Computed values

N-doped Pca2₁ Hf0.5Zr0.5O2 with N substituting on 9.38% of the anion sublattice and compensating O vacancies on 4.69% of O sites, unstressed, disorder represented by a single Hf16Zr16O55N6 quasirandom cell | HSE06 (remark: not checked against measurements; the polar phase is strongly distorted; a more distorted form of the stress-free polar phase is lower) | lattice constant a: 5.220 angstrom | lattice parameter b: 5.080 angstrom | c-axis length: 5.088 angstrom
TiO2 (structure type: anatase), C2/c phase under +2% (112) epitaxial strain, crystallographic axes of ideal anatase chosen so that a ≤ b | PBEsol (remark: not checked against measurements) | a: 3.780 angstrom | b: 3.780 angstrom | cell length c: 9.668 angstrom | V_f.u.: 34.49 Å3 | maximum lattice angle deviation from 90°: 2.0 °
Mg/Zr co-substituted wurtzite Al0.75Sc0.25N with cation-site fractions of 2.08% Mg and 2.08% Zr, unstressed, disorder represented by a single Al34Sc12ZrMgN48 quasirandom cell | LDA (remark: not checked against measurements) | lattice constant a: 3.218 angstrom | c-axis length: 4.950 angstrom
AlCu3 (space group Pmmn, no. 59), cell chosen so that a < b | RPBE | a: 4.280 angstrom | b: 5.2605 angstrom | unit cell dimension c: 4.5825 angstrom
layered hexagonal (held flat) ZnO with Cd on 25% of the cation sites, stress-free, one quasi-random Zn36Cd12O48 cell | PBEsol (remark: not checked against measurements) | lattice constant a: 3.509 angstrom | c-axis length: 4.584 angstrom
layered hexagonal phase of GaN with silicon on 6.25% of the cation sites and a compensating cation-vacancy concentration of 2.08% of those sites, constrained to stay flat, unstressed, disorder represented by a single Ga44Si3N48 quasirandom cell | PBEsol (remark: not checked against measurements) | lattice constant a: 3.285 angstrom | c-axis length: 4.716 angstrom
perovskite SrTiO3 with 1 Nb for Ti and 1 N for O in 4 formula units, lowest arrangement found, stress-free, space group P4, pseudocubic axes a ≤ b ≤ c | r2SCAN+rVV10 (remark: not checked against measurements) | a: 3.898 angstrom | b: 3.898 angstrom | cell length c: 4.015 angstrom | V_f.u.: 61.00 Å3 | mean angle subtended at a shared anion by adjacent octahedral cations: 169.9 °
polar orthorhombic (Pca21) ZrO2 with Ba on 3.12% of the cation sites and compensating vacancies on 1.56% of the O sites, (111) film at +3% biaxial strain, one quasi-random Zr31BaO63 cell | PBEsol (remark: not checked against measurements) | lattice constant a: 5.342 angstrom | lattice parameter b: 5.118 angstrom | c-axis length: 5.143 angstrom
Be/Sn co-substituted wurtzite AlN with cation-site fractions of 25% Be and 25% Sn, unstressed, disorder represented by a single Al24Be12Sn12N48 quasirandom cell | PBEsol (remark: not checked against measurements) | lattice constant a: 3.146 angstrom | c-axis length: 5.040 angstrom
Mg/Si co-substituted wurtzite GaN with cation-site fractions of 8.33% Mg and 8.33% Si, (0001) film, -2% epitaxial strain, one Ga40Mg4Si4N48 SQS supercell | r2SCAN+rVV10 (remark: not checked against measurements) | lattice constant a: 3.106 angstrom | c-axis length: 5.212 angstrom
Pd2Nb (space group Immm, no. 71), lattice constants ordered as a < b < c | PBEsol | a: 2.804 angstrom | b: 3.911 angstrom | unit cell dimension c: 8.348 angstrom
layered hexagonal (held flat) GaN, stress-free | r2SCAN+rVV10 | lattice constant a: 3.300 angstrom | c-axis length: 4.712 angstrom
wurtzite Al0.75Sc0.25N co-doped with Be on 8.33% of cation sites and O on 8.33% of anion sites, unstressed, disorder represented by a single Al32Sc12Be4N44O4 quasirandom cell | HSE06 (remark: not checked against measurements) | lattice constant a: 3.220 angstrom | c-axis length: 4.948 angstrom
sodium (space group Im-3m, no. 229) | r2SCAN | a: 4.222 angstrom [measured: a = 4.291 Å (bcc, 293 K)]
Pca2_1 HfO2:(Al,Si) with 12.5% Al and 6.25% Si on the cation sublattice and 3.12% charge-compensating V_O on the O sublattice, unstressed, disorder represented by a single Hf26Al4Si2O62 quasirandom cell | r2SCAN+rVV10 (remark: not checked against measurements) | lattice constant a: 5.232 angstrom | lattice parameter b: 4.976 angstrom | c-axis length: 5.005 angstrom
Y-substituted perovskite SrTiO3 (1 Y_Ti + 1 H_i per 4 f.u.), most stable configuration found, fully relaxed, P1 symmetry, pseudocubic a ≤ b ≤ c | PBEsol (remark: not checked against measurements) | a: 3.893 angstrom | b: 3.973 angstrom | cell length c: 4.142 angstrom | V_f.u.: 64.05 Å3 | mean angle subtended at a shared anion by adjacent octahedral cations: 162.3 ° | maximum lattice angle deviation from 90°: 0.5 °
B2 MgLa | r2SCAN | a: 3.981 angstrom [measured: a = 3.965 Å (CsCl type, 298 K)]
Mg/Hf co-substituted wurtzite AlN with cation-site fractions of 12.5% Mg and 12.5% Hf, unstressed, disorder represented by a single Al36Mg6Hf6N48 quasirandom cell | HSE06 (remark: not checked against measurements) | lattice constant a: 3.212 angstrom | c-axis length: 4.994 angstrom
magnesium-doped ZrO2 in the polar Pca2_1 phase, Mg on 9.38% of cation sites with compensating V_O on 4.69% of O sites, unstressed, disorder represented by a single Zr29Mg3O61 quasirandom cell | r2SCAN (remark: not checked against measurements; a more distorted form of the stress-free polar phase is lower) | lattice constant a: 5.228 angstrom | lattice parameter b: 5.090 angstrom | c-axis length: 5.098 angstrom
MgZn2-type CdCu2 | PBEsol | a: 4.943 angstrom | unit cell dimension c: 7.9506 angstrom [measured: a = 4.96, c = 7.99 Å (MgZn2 type (C14))]
Lu/Ta co-substituted anatase TiO2 with 1 Lu and 1 Ta on the Ti sublattice per 8 f.u., most stable arrangement identified, P2 cell fully relaxed at 0 GPa, ideal anatase axis convention with a ≤ b | PBEsol (remark: not checked against measurements) | a: 3.829 angstrom | b: 3.829 angstrom | cell length c: 9.802 angstrom | V_f.u.: 35.93 Å3 | maximum lattice angle deviation from 90°: 0.1 °
wurtzite Al0.75Sc0.25N with Si on 6.25% of the cation sites and compensating vacancies on 2.08% of the cation sites, stress-free, one quasi-random Al32Sc12Si3N48 cell | HSE06 (remark: not checked against measurements) | lattice constant a: 3.214 angstrom | c-axis length: 4.992 angstrom
perovskite SrTiO3 with 1 Ba for Sr in 4 formula units, (001) film clamped to the lattice of SrMoO3, space group Pmm2, pseudocubic axes a ≤ b | r2SCAN+rVV10 (remark: not checked against measurements; for one orientation of the dopants) | a: 3.961 angstrom | b: 3.961 angstrom | cell length c: 3.893 angstrom | V_f.u.: 61.09 Å3 | mean angle subtended at a shared anion by adjacent octahedral cations: 173.8 °
Hf0.5Zr0.5O2 (polar orthorhombic, No. 29) doped with Y and Ta on 3.12% and 3.12% of the cation sites respectively, unstressed, disorder represented by a single Hf15Zr15YTaO64 quasirandom cell | r2SCAN (remark: not checked against measurements) | lattice constant a: 5.271 angstrom | lattice parameter b: 5.056 angstrom | c-axis length: 5.084 angstrom